At the WC level, a two-dimensional structure of cobalt(II) chloride (ε = +4% along the shortest lattice translation, zero transverse strain) shows an electron affinity χ of 6.11 eV. According to RPBE, a two-dimensional structure of indium monosulfide has an electron affinity χ of 3.63 eV. At the r²SCAN level, a two-dimensional structure of Mo3S4Se2 shows an electron affinity χ of 4.06 eV. According to GGA-PBEsol, a sheet of Sn3MgO4 (remark: doubtful) has an electron affinity χ of 2.15 eV. At the r2SCAN+rVV10 level, a two-dimensional structure of ordered Sn0.5Ge0.5Se0.25Te0.75 (biaxial strain ε∥ = +1.6%) (remark: doubtful) shows an electron affinity χ of 3.74 eV. At the GGA-PBE level, a two-dimensional structure of tungsten disulfide (keeping the WSe2 lattice) shows an electron affinity χ of 4.56 eV. At the r²SCAN level, a two-dimensional structure of NiCoBr4 shows an electron affinity χ of 5.13 eV. According to HSE06, a two-dimensional structure of rubidium fluoride has an electron affinity χ of 0.85 eV.